Simulation summary

According to PBE, monoclinic GaAl₅N₆ (space group No. 8) has a lattice parameter a of 16.33 Å, a b-axis length of 3.143 Å and a lattice constant c of 5.060 Å. According to MACE-MPA-0 (machine-learned potential), a (100)-oriented surface of orthorhombic PdNiSi₂ (space group No. 31) (film 6.8 angstroms in thickness) has an E_surf of 1.53 J m⁻².